amorphous InGaZnO_x (In/Ga/Zn molar ratio 4/2/3), 20 O atoms (those within 4 Å of the defect) at an O vacancy with one H 3.4 Å away (charge -1; as H on metal; the missing O was bonded to 1 In, 1 Ga and 2 Zn; the metals nearest to the vacant site are In at 1.4 Å, In at 2.1 Å, In at 2.1 Å, Zn at 3.0 Å and Ga at 3.4 Å)
functional: DFT (r2SCAN)
remark: not checked against measurements; a learned potential made the glass; metals trap two of the electrons, and in HSE06 such forms are almost never as stable as charge +1; without the cell's charged background, about 0.2 eV higher per unit of positive charge
site-averaged initial-state O 1s CLBE shift relative to the same sites without the defect: -0.15 eV